Simulation summary

[r2SCAN meta-GGA] Ta4N5 [I4/m, tetragonal], at a temperature of 300 K: frequency at which the normalised accumulated lattice thermal conductivity reaches 50% = 84 cm⁻¹, frequency at which the normalised accumulated lattice thermal conductivity reaches 90% = 158 cm⁻¹
[r²SCAN + spin-orbit coupling] stannite-type Cu2ZnSnS4, conduction electrons (remark: The undoped crystal's own electrons and holes change the coefficient by 10 μV/K or more up to 10¹⁸ per cm³ at 600 K and up to 10¹⁹ at 900 K, and the second set's often at heavier doping and lower temperature too. Those values hang on the gap, and on giving electrons and holes the same relaxation time. r2SCAN usually makes a gap too narrow. HSE06 gives these bands a gap of 1.16 eV): maximum S²σ/τ at 300 K for abs(S) ≥ 100 μV/K = 1.2 ×10¹⁰ W/(m K² s), maximum S²σ/τ at 600 K for abs(S) ≥ 100 μV/K = 4.4 ×10¹⁰ W/(m K² s), maximum S²σ/τ at 900 K for abs(S) ≥ 100 μV/K = 23 ×10¹⁰ W/(m K² s)
[r2SCAN meta-GGA] Cu2MnSn [Fm-3m]: nearest-neighbour bond length d(Cu–Mn) = 2.68 angstrom, nearest-neighbour bond length d(Cu–Sn) = 2.68 angstrom
[r²SCAN + spin-orbit coupling] Sr2ZnZrS5 [Cmc2_1, orthorhombic] (remark: The undoped crystal's own electrons and holes change the coefficient by 10 μV/K or more up to 10¹⁸ per cm³ at 900 K, and the second set's often at heavier doping and lower temperature too. Those values hang on the gap, and on giving electrons and holes the same relaxation time. r2SCAN usually makes a gap too narrow. HSE06 gives these bands a gap of 1.73 eV): undoped electrical conductivity over relaxation time at 600 K = 5.6e-05 ×10¹⁸ per Ω m s, undoped electrical conductivity over relaxation time at 900 K = 0.0050 ×10¹⁸ per Ω m s
[r²SCAN + spin-orbit coupling] BiCuZrS4 [Imma, orthorhombic], conduction electrons (remark: The undoped crystal's own electrons and holes change the coefficient by 10 μV/K or more up to 10¹⁸ per cm³ at 600 K and up to 10¹⁹ at 900 K, and the second set's often at heavier doping and lower temperature too. Those values hang on the gap, and on giving electrons and holes the same relaxation time. r2SCAN usually makes a gap too narrow. HSE06 gives these bands a gap of 0.87 eV): maximum S²σ/τ at 300 K for abs(S) ≥ 100 μV/K = 2.8 ×10¹⁰ W/(m K² s)
[r²SCAN+U] Ag2CrO2 [P-3m1]: formation energy = -1.30 eV/atom
[HSE06 + spin-orbit coupling] BaLaAgS3 [Cmcm, orthorhombic], free holes: Seebeck coefficient (1e+18 cm⁻³ doping, 600 K) = 682 μV K⁻¹, Seebeck coefficient (1e+19 cm⁻³ doping, 600 K) = 485 μV K⁻¹, Seebeck coefficient (1e+20 cm⁻³ doping, 600 K) = 293 μV K⁻¹, Seebeck coefficient (1e+21 cm⁻³ doping, 600 K) = 125 μV K⁻¹
[r²SCAN + spin-orbit coupling] ZnTe [P6_3mc, hexagonal], conduction electrons: Seebeck coefficient (1e+18 cm⁻³ doping, 600 K) = -322 μV K⁻¹, Seebeck coefficient (1e+19 cm⁻³ doping, 600 K) = -158 μV K⁻¹, Seebeck coefficient (1e+20 cm⁻³ doping, 600 K) = -122 μV K⁻¹